- MgGeO3(010) (C2/c)/CuPN2(110) (I-42d) heterojunction: r²SCAN+rVV10 with HSE06 band edges valence offset (film less substrate) -2.44 eV, conduction offset (film less substrate) -1.14 eV
- BaSnF6(01-12) (R-3)/Si(100) (Fd-3m) heterojunction, lattice match 3: r²SCAN+rVV10 with HSE06 band edges valence offset (film less substrate) -6.65 eV, conduction offset (film less substrate) -0.0174 eV
- ZnF2(110) (P42/mnm)/ErNiSb(110) (F-43m) heterojunction: r²SCAN+rVV10 with HSE06 band edges (remark: 4f levels left out) valence offset (film less substrate) -5.07 eV, conduction offset (film less substrate) 0.688 eV
- P-3m1 La2O2Se(01-11) on R-3m Ca2PI(10-14): r²SCAN+rVV10 with HSE06 band edges valence offset (film less substrate) -0.986 eV, conduction offset (film less substrate) -0.0494 eV
- RbErS2(0001) (R-3m)/MoTe2(0001) (P63/mmc) heterojunction: r²SCAN+rVV10 with HSE06 band edges (remark: 4f levels left out) valence offset (film less substrate) 0.720 eV, conduction offset (film less substrate) 2.67 eV
- Pn-3m SiC2N4(100) on I4/mmm Ca4P2O(001): r²SCAN+rVV10 with HSE06 band edges valence offset (film less substrate) -1.80 eV, conduction offset (film less substrate) 1.73 eV
- Pm-3m CsAu(110) on F-43m GaSb(110): r²SCAN+rVV10 with HSE06 band edges valence offset (film less substrate) -1.23 eV, conduction offset (film less substrate) -0.774 eV
- BaHCl(001) (P4/nmm)/TiO2(100) (P42/mnm) heterojunction, lattice match 2: r²SCAN+rVV10 with HSE06 band edges valence offset (film less substrate) 1.88 eV, conduction offset (film less substrate) 2.94 eV